Calculated properties

HgSnAs2 in I-42d, No. 122 by r2SCAN+rVV10 => Λ_50 at 300 K (phonon BTE, r2SCAN) 8.8 nm, r2SCAN BTE 4ph share of heat-carrying phonon scattering at T = 300 K 39.7 %
AgIn3As2Te2 in P-4m2, No. 115 by r2SCAN+rVV10 => Λ_50 at 300 K (phonon BTE, r2SCAN) 19.2 nm, r2SCAN BTE 4ph share of heat-carrying phonon scattering at T = 300 K 29.0 %
LaGdO2 in R-3m by DFT (r2SCAN) => Λ_50 at 300 K (phonon BTE, r2SCAN) 87.5 nm, r2SCAN BTE 4ph share of heat-carrying phonon scattering at T = 300 K 22.7 %, ratio of polycrystalline to single-crystal lattice thermal conductivity for 50 nm grains at 300 K in r2SCAN 39 %
SrSn2P2 in R-3m, No. 166 by r2SCAN+rVV10 => Λ_50 at 300 K (phonon BTE, r2SCAN) 36.9 nm, r2SCAN BTE 4ph share of heat-carrying phonon scattering at T = 300 K 17.1 %
In8SbAs7 in F-43m by DFT (r2SCAN) => Λ_50 at 300 K (phonon BTE, r2SCAN) 352.8 nm, r2SCAN BTE 4ph share of heat-carrying phonon scattering at T = 300 K 17.0 %
Ba3Ir2O9 in R-3c, No. 167 by DFT (r2SCAN) => Λ_50 at 300 K (phonon BTE, r2SCAN) 12.2 nm, r2SCAN BTE 4ph share of heat-carrying phonon scattering at T = 300 K 10.8 %
Cu2FeGeS4 in I-42m, No. 121 by DFT (r2SCAN) => Λ_50 at 300 K (phonon BTE, r2SCAN) 165.3 nm, r2SCAN BTE 4ph share of heat-carrying phonon scattering at T = 300 K 14.2 %
Gd3YO6 in R-3, No. 148 by DFT (r2SCAN) => Λ_50 at 300 K (phonon BTE, r2SCAN) 111.8 nm, r2SCAN BTE 4ph share of heat-carrying phonon scattering at T = 300 K 2.6 %
AgCu2AsTe4 in I-42m by r2SCAN+rVV10 => Λ_50 at 300 K (phonon BTE, r2SCAN) 35.7 nm, r2SCAN BTE 4ph share of heat-carrying phonon scattering at T = 300 K 21.3 %
SnGeO3 in R-3, No. 148 by r2SCAN+rVV10 => Λ_50 at 300 K (phonon BTE, r2SCAN) 206.8 nm, isotopically pure average lattice thermal conductivity at 300 K (r2SCAN, BTE) 21.53 W/mK, r2SCAN BTE 4ph share of heat-carrying phonon scattering at T = 300 K 2.7 %
Y6RuO12 in R-3, No. 148 by DFT (r2SCAN) => Λ_50 at 300 K (phonon BTE, r2SCAN) 27.9 nm, r2SCAN BTE 4ph share of heat-carrying phonon scattering at T = 300 K 11.0 %
Mn3WO6 in R-3 by DFT (r2SCAN) => Λ_50 at 300 K (phonon BTE, r2SCAN) 15.7 nm, r2SCAN BTE 4ph share of heat-carrying phonon scattering at T = 300 K 11.5 %
In2TiO5 in Pnma, No. 62 by DFT (r2SCAN) => Λ_50 at 300 K (phonon BTE, r2SCAN) 50.4 nm, isotopically pure average lattice thermal conductivity at 300 K (r2SCAN, BTE) 5.26 W/mK, r2SCAN BTE 4ph share of heat-carrying phonon scattering at T = 300 K 5.4 %
ZrSnO3 in R-3, No. 148 by r2SCAN+rVV10 => Λ_50 at 300 K (phonon BTE, r2SCAN) 117.5 nm, isotopically pure average lattice thermal conductivity at 300 K (r2SCAN, BTE) 11.15 W/mK, r2SCAN BTE 4ph share of heat-carrying phonon scattering at T = 300 K 5.3 %, gain in phonon thermal conductivity at 300 K on removing isotope scattering (r2SCAN with a dispersion correction) 1.56 %
SrGa2O4 in P2_1/c, No. 14 by DFT (r2SCAN) => Λ_50 at 300 K (phonon BTE, r2SCAN) 23.6 nm, r2SCAN BTE 4ph share of heat-carrying phonon scattering at T = 300 K 13.7 %
Cu2HgGeTe3S in Cm, No. 8 by r2SCAN+rVV10 => Λ_50 at 300 K (phonon BTE, r2SCAN) 78.8 nm, r2SCAN BTE 4ph share of heat-carrying phonon scattering at T = 300 K 19.6 %
CuSc2Se4 in Fd-3m, No. 227 by r2SCAN+rVV10 => Λ_50 at 300 K (phonon BTE, r2SCAN) 69.0 nm, r2SCAN BTE 4ph share of heat-carrying phonon scattering at T = 300 K 9.0 %
Ca6Al7O16F in I-42d, No. 122 by DFT (r2SCAN) => Λ_50 at 300 K (phonon BTE, r2SCAN) 6.0 nm, r2SCAN BTE 4ph share of heat-carrying phonon scattering at T = 300 K 23.9 %
HfMoSb4 in Cm by DFT (r2SCAN) => Λ_50 at 300 K (phonon BTE, r2SCAN) 44.8 nm, r2SCAN BTE 4ph share of heat-carrying phonon scattering at T = 300 K 2.9 %
SrPd3O6 in Cmmm, No. 65 by DFT (r2SCAN) => Λ_50 at 300 K (phonon BTE, r2SCAN) 156.0 nm, r2SCAN BTE 4ph share of heat-carrying phonon scattering at T = 300 K 5.6 %
trirutile CoTa2O6 by DFT (r2SCAN) => Λ_50 at 300 K (phonon BTE, r2SCAN) 16.1 nm, r2SCAN BTE 4ph share of heat-carrying phonon scattering at T = 300 K 13.0 %
Gd2ZnTiO6 in P2_1/c, No. 14 by DFT (r2SCAN) => Λ_50 at 300 K (phonon BTE, r2SCAN) 38.9 nm, r2SCAN BTE 4ph share of heat-carrying phonon scattering at T = 300 K 8.6 %
BiSb3Te6 in R3m, No. 160 by r2SCAN+rVV10 => Λ_50 at 300 K (phonon BTE, r2SCAN) 14.7 nm, isotopically pure average lattice thermal conductivity at 300 K (r2SCAN, BTE) 1.25 W/mK, r2SCAN BTE 4ph share of heat-carrying phonon scattering at T = 300 K 8.8 %
Sr2Al2O5 in Pbca by DFT (r2SCAN) => Λ_50 at 300 K (phonon BTE, r2SCAN) 52.1 nm, r2SCAN BTE 4ph share of heat-carrying phonon scattering at T = 300 K 7.0 %
Sc2GeSe in R-3m, No. 166 by r2SCAN+rVV10 => Λ_50 at 300 K (phonon BTE, r2SCAN) 26.4 nm, r2SCAN BTE 4ph share of heat-carrying phonon scattering at T = 300 K 9.0 %
HgCdTeSe in R3m by r2SCAN+rVV10 => Λ_50 at 300 K (phonon BTE, r2SCAN) 7.4 nm, r2SCAN BTE 4ph share of heat-carrying phonon scattering at T = 300 K 46.3 %
Sr2Ga2O5 in Pbca by DFT (r2SCAN) => Λ_50 at 300 K (phonon BTE, r2SCAN) 41.7 nm, isotopically pure average lattice thermal conductivity at 300 K (r2SCAN, BTE) 2.39 W/mK, r2SCAN BTE 4ph share of heat-carrying phonon scattering at T = 300 K 12.3 %
Ho3CrO6 in R-3, No. 148 by DFT (r2SCAN) => Λ_50 at 300 K (phonon BTE, r2SCAN) 165.7 nm, r2SCAN BTE 4ph share of heat-carrying phonon scattering at T = 300 K 2.1 %
Ca3Ga2Hf2SiO12 in I41/acd by DFT (r2SCAN) => Λ_50 at 300 K (phonon BTE, r2SCAN) 52.3 nm, r2SCAN BTE 4ph share of heat-carrying phonon scattering at T = 300 K 5.0 %
CaMn2As2 in P-3m1, No. 164 by DFT (r2SCAN) => Λ_50 at 300 K (phonon BTE, r2SCAN) 27.6 nm, r2SCAN BTE 4ph share of heat-carrying phonon scattering at T = 300 K 6.6 %
Sn8Te7Se in R3m, No. 160 by r2SCAN+rVV10 => Λ_50 at 300 K (phonon BTE, r2SCAN) 5.3 nm, r2SCAN BTE 4ph share of heat-carrying phonon scattering at T = 300 K 20.6 %
SrRuO4 in I41/a by DFT (r2SCAN) => Λ_50 at 300 K (phonon BTE, r2SCAN) 6.0 nm, r2SCAN BTE 4ph share of heat-carrying phonon scattering at T = 300 K 10.4 %, ratio of polycrystalline to single-crystal lattice thermal conductivity for 50 nm grains at 300 K in r2SCAN 83 %